Computed values

When the reaction [C8H17S]* + MoCl5 → Cl* + [C8H17S]MoCl4 at a full inhibitor layer of 1-octanethiol (bound by OctSH → C8H17S* + ½ H2; 6.1 per nm²) on bare W(110) surface (10 Pa gas pressure, 1.48 nm² cell) is calculated with transition-state theory on r²SCAN+rVV10 (remark: not checked against measurements; a higher saddle may lie on the way; from a constrained structure, not a true saddle; the adsorbed precursor is ionized, so this holds only at about one per cell; the top may be a constrained point on the way into the layer; with estimated vibrations), the Arrhenius activation energy of the surface reaction starting from the adsorbed state at 400 °C is 2.39 eV, the log10 of the forward prefactor in s⁻¹ at 400 °C, with the adsorbed state as the initial state is 11.4 and the log10 of the forward rate constant from the adsorbed state (s⁻¹) at 400 °C is -6.5.

When the reaction [C4H9S]* + HfCpCl3 → Cl* + [C4H9S]Hf(C5H5)Cl2 (HfCpCl3 = trichloro(cyclopentadienyl)hafnium) at a full inhibitor layer of butanethiol (bound by BuSH + OH* → C4H9S* + H2O; 3.3 per nm²) on a-HfO2 (6.7 OH/nm²) (10 Pa gas pressure, 1.19 nm² cell) is calculated with transition-state theory on HSE06-D3(BJ)//r²SCAN+rVV10 (remark: not checked against measurements; from a constrained structure, not a true saddle; one patch of a glass that a learned potential made; the constraint may raise the top; the products lie above the transition state; with estimated vibrations), the Arrhenius activation energy of the surface reaction starting from the adsorbed state at 250 °C is 1.23 eV, the log10 of the forward rate constant from the adsorbed state (s⁻¹) at 250 °C is 1.3 and the log10 of the reactive uptake coefficient at 250 °C is -3.0.

When the reaction C8H11O2Si* + H2 → C8H12O2Si + H* at a full inhibitor layer of trimethoxy(phenyl)silane (bound by SiPh(OMe)3 → SiC8H11O2* + CH3O*; 1.1 per nm²) on clean TiN(100) surface (10 Pa gas pressure, 1.78 nm² cell) is calculated with transition-state theory on optB88-vdW//r²SCAN+rVV10 (remark: r2SCAN+rVV10 missed its lab check on layers' densities and losses; its electronic state is in doubt; other bonds change too), the Arrhenius activation energy of the surface reaction starting from the adsorbed state at 250 °C is 2.21 eV, the log10 of the forward rate constant from the adsorbed state (s⁻¹) at 250 °C is -10.2, the log10 of the backward rate constant (s⁻¹) at 250 °C is 6.0, the EA (Arrhenius) for volatile product desorption at 250 °C is 0.96 eV, the log10 of the first-order rate constant for desorption of the gaseous product in s⁻¹ at 250 °C is 11.4 and the log10 of the reactive uptake coefficient at 250 °C is -24.3.

We ran transition-state theory on optB88-vdW//r²SCAN+rVV10 on the reaction O-H* + AlHMe2 → O-AlMe2* + H2 (AlHMe2 = hydridodimethylaluminium) at a full inhibitor layer of (dimethylamino)trimethylsilane (bound by SiMe3(NMe2) + H* → SiC3H9* + C2H7N; 0.7 per nm²) on methylated amorphous SiO2 (a model of SiOCH), with 2.8 Si-CH3 and 1.4 OH per nm² (1.45 nm² cell, gas at 10 Pa) (remark: not checked against measurements; one patch of a glass that a learned potential made; the slab may have a lower form; with estimated vibrations) and found that its Arrhenius activation energy of the surface reaction starting from the adsorbed state at 250 °C is 1.23 eV, its log10 of the forward rate constant from the adsorbed state (s⁻¹) at 250 °C is 1.4, its log10 of the backward rate constant (s⁻¹) at 250 °C is -5.0 and its log10 of the reactive uptake coefficient at 250 °C is -9.3.